compound; symmetry; case; functional; remark; result
gaseous GaHFCl⁻; -; doublet, anion of: chlorofluorohydridogallium; ωB97X-D3(BJ); -; "internuclear separation R(Ga–H) 1.619 Å; internuclear separation R(Ga–F) 1.836 Å; internuclear separation R(Ga–Cl) 2.295 Å; ∠Cl–Ga–F 105 degrees; ∠Cl–Ga–H 108 degrees; ∠F–Ga–H 108 degrees"
rutile-structured TiO2 with 2 yttrium substituted for titanium and 1 missing oxygen atom per 8 formula units; -; lowest arrangement found, (110) film clamped to the lattice of SnO2, space group Imm2; r2SCAN+rVV10; "not checked against measurements; for one orientation of the dopants"; "effective co-ordination number of yttrium 6; maximum yttrium offset with respect to its site in the ideal structure 0.13 Å; maximum oxygen offset with respect to its site in the ideal structure 0.26 Å"
aqueous cleavage of the Si-O bond of Si(OH)3-OAl(OH)3⁻ (a cluster model of a silicate of Al) by F⁻; -; 3 further explicit waters, etchant at 1 mol/L, associative path; ωB97M-V/C-PCM//B3LYP-D4; "this method missed its lab check; continuum solvation is poor at so high a charge; the metal has fewer neighbors than in many solids, so may react far more easily than its film; the metal may hold too few waters; forms with a further bridge, which can be much lower, were left out"; "effective activation Gibbs energy at 25 °C (maximum rise above the lowest preceding minimum, reactants included) 90.3 kJ/mol; log10 k (Eyring, per bond, k in s⁻¹, 25 °C, 1 M etchant) -3.0"
the gas-phase reaction Mo(NtBu)2(NMe2)2 + NH3 → Mo(NtBu)2(NH2)(NMe2) + HNMe2; -; -; transition-state theory on ωB97M(2)//PBE0-D3(BJ); "not checked against measurements; the barrier from the reactants' complex may be much higher"; "log10(k′/s⁻¹), with k′ the pseudo-first-order rate constant at 100 Pa co-reactant and 200 °C -3.4; log10(k′/s⁻¹), with k′ the pseudo-first-order rate constant at 100 Pa co-reactant and 300 °C -2.4; log10(k′/s⁻¹), with k′ the pseudo-first-order rate constant at 100 Pa co-reactant and 400 °C -1.7"
zinc-blende BP; F-43m; -; r²SCAN; -; B self-force constant (same in all directions) 19.9 eV/Å²
monoclinic ordered Ga0.125Al0.875N; Cm, no. 8; point defect B_i, an ordered alloy, with the pure elements as reservoirs; r2SCAN with HSE06 band edges; "a lower state may be missing; not checked against measurements"; "midgap formation energy 4.87 eV; q minimizing the formation energy E_f(q) at E_F = E_g/2 above the VBM 2 e"
clean ruthenium (0001) surface; -; reaction SiH4 → SiH3* + H*, 1.01 nm² cell; optB88-vdW//r2SCAN+rVV10; "not checked against measurements; other bonds change too"; energy change of reaction from isolated reactants to adsorbed products -2.69 eV
Si-Si cleavage by F⁻(aq) in SiGe modeled as the Si(GeH3)2(OH)-SiH3 cluster; -; 3 further explicit waters, etchant at 1 mol/L, associative path; ωB97M-V/SMD//B3LYP-D4; this method missed its lab check; "Gibbs energy change ΔG for forming the prereaction complex from the separated reactants at 25 °C 18.4 kJ/mol; activation free energy from the separated reactants to the first transition state (Si–F bond formation) at 25 °C 37.8 kJ/mol; ΔG(INT1, adduct) at 25 °C relative to separated reactants 28.1 kJ/mol; free energy of the second transition state (Si–Si bond breaking) with respect to the isolated reactants at 25 °C 67.0 kJ/mol; ΔG of the second intermediate vs. separated reactants (bond broken, new group bound to the center, 25 °C) 53.6 kJ/mol; Gibbs free energy change from the separated reactants to the product complex at 25 °C -58.3 kJ/mol"